First-principles data

TiCrKF6 (P4mm, tetragonal) was studied in r2SCAN+U, where its formation enthalpy equals -3.24 eV/atom.
Within r2SCAN+rVV10, PdSTe (P2$_{1}$) is found to have a formation enthalpy of -0.29 eV/atom.
Within r²SCAN, Li$_{2}$O$_{4}$U (C2/m) is found to have a formation enthalpy of -2.90 eV/atom. In the lab, Li2O4U (Pnma) shows a formation enthalpy of -1968.2 kJ/mol, or -2.9141 eV/atom (298.15 K).
Within r²SCAN, Y4IrGe3 (Pmm2) is found to have a formation enthalpy of -0.94 eV/atom.
Co$_{2}$Cs$_{2}$Se$_{4}$Zn (P4$_{2}$/nnm) was studied in r2SCAN+rVV10, where its formation enthalpy equals -0.83 eV/atom.
Within r²SCAN, monoclinic Cu$_{2}$GeS$_{3}$ (Cc) is found to have a formation enthalpy of -0.40 eV/atom. In experiments on it, the formation enthalpy is -213.7 kJ/mol (298 K, EMF).
Ba$_{2}$F$_{3}$Pt$_{2}$Zn$_{2}$ (P4/nmm) was studied in r²SCAN, where its formation enthalpy equals -2.34 eV/atom.
Within r²SCAN, CrNiP (Pnma) is found to have a formation enthalpy of -0.61 eV/atom.
Within r²SCAN, La2Cr3O9 (C2/m) is found to have a formation enthalpy of -2.71 eV/atom.
C$_{5}$SiTi$_{4}$ (I4/m) was studied in PBE, where its formation enthalpy equals -0.42 eV/atom.
Within r²SCAN, Eu$_{2}$KLi$_{3}$P$_{3}$ (P$\bar{6}$m2) is found to have a formation enthalpy of -1.00 eV/atom.
Within r2SCAN+U, CrO$_{4}$Y$_{2}$ (I4/mmm) is found to have a formation enthalpy of -3.30 eV/atom.
BeC$_{2}$Li$_{2}$O$_{6}$ (P1) was studied in r²SCAN, where its formation enthalpy equals -1.98 eV/atom.
BaPdB2O5 (C2) was studied in r²SCAN, where its formation enthalpy equals -2.30 eV/atom.
Within r²SCAN, Bi$_{2}$Mo (I4/mcm) is found to have a formation enthalpy of 0.43 eV/atom.
Within PBE, Rh$_{9}$Sb$_{10}$ (C2/m) is found to have a formation enthalpy of -0.43 eV/atom.